First-principles data

We ran transition-state theory on RPBE with r²SCAN+rVV10's prefactor on a single Bi adatom on Cu(100) (remark: the same calculation in r2SCAN+rVV10 missed its lab check on barriers; the prefactor is assumed, and may be tenfold off) and found that its single-path rate of place exchange between adatom and surface atom at 25 °C is 0.0048 s⁻¹, its single-path rate of place exchange between adatom and surface atom at 100 °C is 4.0 s⁻¹, its single-path rate of place exchange between adatom and surface atom at 250 °C is 8600 s⁻¹ and its single-path rate of place exchange between adatom and surface atom at 400 °C is 610000 s⁻¹.
We ran transition-state theory on RPBE with r²SCAN+rVV10's prefactor on a single Cu adatom on the Al(111) surface alloy with 25 at.% Zn in the outermost layer (remark: not checked against measurements; the added element's arrangement is assumed; the prefactor is assumed, and may be tenfold off) and found that its single-path rate of place exchange between adatom and surface atom at 25 °C is 2.5e+09 s⁻¹, its single-path rate of place exchange between adatom and surface atom at 100 °C is 1e+10 s⁻¹, its single-path rate of place exchange between adatom and surface atom at 250 °C is 5.3e+10 s⁻¹ and its single-path rate of place exchange between adatom and surface atom at 400 °C is 1.3e+11 s⁻¹.
When a single Ga adatom on Au(111) is calculated with transition-state theory on RPBE with r²SCAN+rVV10's prefactor (remark: the same calculation in r2SCAN+rVV10 missed its lab check on barriers; the prefactor is assumed, and may be tenfold off), the single-path rate of place exchange between adatom and surface atom at 25 °C is 2.2e+08 s⁻¹, the single-path rate of place exchange between adatom and surface atom at 100 °C is 1.3e+09 s⁻¹, the single-path rate of place exchange between adatom and surface atom at 250 °C is 1e+10 s⁻¹ and the single-path rate of place exchange between adatom and surface atom at 400 °C is 3.2e+10 s⁻¹.
When a Bi adatom on Fe(100) is calculated with transition-state theory on r²SCAN+rVV10 with RPBE's prefactor (remark: this method missed its lab check on barriers; the prefactor is assumed, and may be tenfold off), the single-path rate of place exchange between adatom and surface atom at 25 °C is 4.8e-13 s⁻¹, the single-path rate of place exchange between adatom and surface atom at 100 °C is 4.4e-08 s⁻¹, the single-path rate of place exchange between adatom and surface atom at 250 °C is 0.020 s⁻¹ and the single-path rate of place exchange between adatom and surface atom at 400 °C is 28 s⁻¹.
We ran transition-state theory on RPBE with PBEsol's prefactor on a single Ta adatom on Rh(110) (remark: the same calculation in r2SCAN+rVV10 missed its lab check on barriers; the adatom is metastable, as it's lower once it enters or rearranges the surface; the prefactor is assumed, and may be tenfold off) and found that its single-path rate of place exchange between adatom and surface atom at 25 °C is 1.3e+07 s⁻¹, its single-path rate of place exchange between adatom and surface atom at 100 °C is 1.4e+08 s⁻¹, its single-path rate of place exchange between adatom and surface atom at 250 °C is 2e+09 s⁻¹ and its single-path rate of place exchange between adatom and surface atom at 400 °C is 8.8e+09 s⁻¹.
When an Al adatom on Ag(110) is calculated with transition-state theory on RPBE with r²SCAN+rVV10's prefactor (remark: the same calculation in r2SCAN+rVV10 missed its lab check on barriers; the prefactor is assumed, and may be tenfold off), the single-path rate of place exchange between adatom and surface atom at 25 °C is 3.6e+10 s⁻¹ and the single-path rate of place exchange between adatom and surface atom at 100 °C is 8.8e+10 s⁻¹.
We ran transition-state theory on r²SCAN+rVV10 on a Pt adatom on Ta(100) (remark: this method missed its lab check on barriers; the prefactor is assumed, and may be tenfold off) and found that its single-path rate of place exchange between adatom and surface atom at 25 °C is 1.7e-22 s⁻¹, its single-path rate of place exchange between adatom and surface atom at 100 °C is 1.2e-15 s⁻¹, its single-path rate of place exchange between adatom and surface atom at 250 °C is 7.7e-08 s⁻¹ and its single-path rate of place exchange between adatom and surface atom at 400 °C is 0.0016 s⁻¹.
When a single Au adatom on Ir(110) is calculated with transition-state theory on r²SCAN+rVV10 with PBEsol's prefactor (remark: this method missed its lab check on barriers; the program warned about an electronic state; the slab's magnetism may be an artefact; the prefactor is assumed, and may be tenfold off), the single-path rate of place exchange between adatom and surface atom at 25 °C is 5.4e-10 s⁻¹, the single-path rate of place exchange between adatom and surface atom at 100 °C is 1.1e-05 s⁻¹, the single-path rate of place exchange between adatom and surface atom at 250 °C is 0.96 s⁻¹ and the single-path rate of place exchange between adatom and surface atom at 400 °C is 520 s⁻¹.
We ran transition-state theory on r²SCAN+rVV10 with PBEsol's prefactor on a Pt adatom on Pd(100) (remark: this method missed its lab check on barriers; the slab's magnetism may be an artefact; the prefactor is assumed, and may be tenfold off) and found that its single-path rate of place exchange between adatom and surface atom at 25 °C is 0.11 s⁻¹, its single-path rate of place exchange between adatom and surface atom at 100 °C is 53 s⁻¹, its single-path rate of place exchange between adatom and surface atom at 250 °C is 60000 s⁻¹ and its single-path rate of place exchange between adatom and surface atom at 400 °C is 2.9e+06 s⁻¹.
When a Sn adatom on Mo(211) is calculated with transition-state theory on PBEsol with r²SCAN+rVV10's prefactor (remark: the same calculation in r2SCAN+rVV10 missed its lab check on barriers; the prefactor is assumed, and may be tenfold off), the single-path rate of place exchange between adatom and surface atom at 25 °C is 9.9e-17 s⁻¹, the single-path rate of place exchange between adatom and surface atom at 100 °C is 4.8e-11 s⁻¹, the single-path rate of place exchange between adatom and surface atom at 250 °C is 0.00014 s⁻¹ and the single-path rate of place exchange between adatom and surface atom at 400 °C is 0.56 s⁻¹.